When (SCl₃)(AsF₆) [P2₁2₁2₁] is calculated with r²SCAN+rVV10, the electric field gradient V_zz at As is -0.85 ×10²¹ V/m², the As-site field-gradient asymmetry parameter is 0.65, the absolute value of the nuclear quadrupole coupling constant of arsenic is 6.36 MHz, the highest NQR transition frequency for As is 3.39 MHz, the electric field gradient V_zz at S is -17.6 ×10²¹ V/m² and the S-site field-gradient asymmetry parameter is 0.05. When the 119Sn nuclear gamma resonance (NGR) spectrum of Zr₃TiSn₂ [Ibam] is calculated with DFT (r2SCAN), the Sn isomer shift relative to CaSnO₃ or SnO₂ is 1.66 mm/s, the quadrupole splitting (QS) at the Sn site is 0.31 mm/s and the electric field gradient V_zz at Sn is -3.69 ×10²¹ V/m².